Calculated properties

At the DFT-PBE level, Ca3 S1 Se2 (P3m1, trigonal) shows a bulk modulus of 50 GPa.